Computed values

Q: What does DFT-HSE06 give for Ga4Al2As5P in Cm (remark: doubtful: it includes the strain energy of another functional's geometry)?
A: The enthalpy of mixing ΔH_mix from the Cmc21 end members Ga2AlP3 and Ga2AlAs3 is 7.063 meV/atom.